Simulation summary

crystalline silicon (Fd-3m) with 2.3×10²⁰ cm⁻³ of indium impurities occupying 0.463% of the lattice sites, periodically repeated neutral dopants, lattice constants fixed at the undoped r2SCAN values, no SOC; r²SCAN (remark: not checked against measurements); calculated undoped band-gap energy Eg0 0.779 eV
GaN (P63mc) with S on 6.25% of the N sites (2.7×10²¹ cm⁻³), periodic array of neutral dopants, at the undoped r2SCAN lattice, no spin-orbit coupling; TASK on r2SCAN geometries (remark: not checked against measurements); calculated undoped band-gap energy Eg0 2.987 eV
SiGe (space group F-43m) doped with Sb to 1.5×10²¹ cm⁻³ (6.25% substitution of Si), ordered alloy phase, periodic dopants in the neutral charge state, undoped r2SCAN lattice vectors, spin-orbit effects omitted; TASK on r2SCAN geometries (remark: not checked against measurements); calculated undoped band-gap energy Eg0 1.105 eV
zinc-doped InAs (F-43m) with a dopant concentration of 6.6×10²⁰ atoms/cm³ (3.7% of the indium replaced), periodically arranged neutral impurities, cell dimensions from r2SCAN+rVV10 for the undoped crystal, no spin-orbit interaction; LAK on r2SCAN geometries (remark: not checked against measurements); calculated undoped band-gap energy Eg0 0.592 eV
P42/mnm phase of SnO2 containing 1.1×10²¹ hydrogen atoms per cm³ in place of 2.08% of its oxygen atoms, periodically repeated neutral dopants, lattice constants fixed at the undoped r2SCAN values, no SOC; TASK on r2SCAN geometries (remark: not checked against measurements); calculated undoped band-gap energy Eg0 2.653 eV
Ge (Fd-3m) with In on 1.85% of the Ge sites (8.1×10²⁰ cm⁻³), periodic array of neutral dopants, at the undoped r2SCAN lattice, no spin-orbit coupling, conduction band edge taken at L; HSE06 on r2SCAN geometries (remark: not checked against measurements; the band edge that is followed isn't the host's outermost in this method); calculated undoped band-gap energy Eg0 0.752 eV
beta-Ga2O3 (C2/m) containing 3.2×10²¹ lanthanum atoms per cubic centimeter in place of 8.33% of its gallium atoms, neutral dopant in a periodic supercell, site coordinated by 6 O, undoped r2SCAN lattice parameters, without SOC; TASK on r2SCAN geometries (remark: not checked against measurements); calculated undoped band-gap energy Eg0 4.060 eV
ZnO (P63mc) with Mg on 1.39% of the Zn sites (5.9×10²⁰ cm⁻³), periodic array of neutral dopants, at the undoped r2SCAN lattice, no spin-orbit coupling; TASK on r2SCAN geometries (remark: not checked against measurements); calculated undoped band-gap energy Eg0 2.066 eV; calculated HOMO–LUMO gap of the doped supercell over the sampled k-points 2.105 eV